First-principles data

Within PBEsol, the point defect Fe_Co in Ta9Co2S6 (space group P-62m) (1 of 4 replaced) is found to have a mean density of states in a window of roughly ±0.4 eV centred on EF of 0.508 states/eV per atom. The point defect As_Ge (site 3 of 10) in Sn2Ge5 (space group Cm) (1 of 30 replaced) was studied in OFR2, where its mean density of states in a window of roughly ±0.4 eV centred on EF equals 0.125 states/eV per atom. Within PBEsol, La3Ag2Al7 (space group R-3m) is found to have a mean density of states in a window of roughly ±0.4 eV centred on EF of 0.419 states/eV per atom. CaIrNiP2 (space group I-4m2) was studied in PBEsol, where its mean density of states in a window of roughly ±0.4 eV centred on EF equals 0.602 states/eV per atom.